{"formula": "N on C's site with added H near the interface of nitrided SiO2 on the polar faces of 4H-SiC", "case": "3.8 Å into 4H-SiC from interface 1, Si face (0001) of 4H-SiC against nitrided SiO2", "xc": "HISS", "remark": "one site in one model; its depth differs with its charge; the same calculation in HSE06 missed its lab check", "thermodynamic charge-state transition energy (+2/0) measured from the valence band top of 4H-SiC [eV]": 1.83}